Simulation summary

Formula & Symmetry & Case & Functional & Remark & Result \\
\hline
CoAl & R-3m & (10-10) surface, 6.2 Å film & DFT-PBEsol & - & surface energy 1.71 J/m² \\
beta-germanium nitride (0001) surface & - & 4.7 Å film & HSE06@PBE & - & calculated smallest direct gap 1.377 eV \\
sphalerite (zinc sulfide) & - & As substituting for S, 1 in 16 & DFT-PBE & doubtful: it includes the strain energy of another functional's geometry & substitution energy 2.55 eV \\
Ca$_{2}$ZnSn (010) surface & No. 38 & 4.4 Å film & DFT-PBE & - & surface energy 0.62 J/m² \\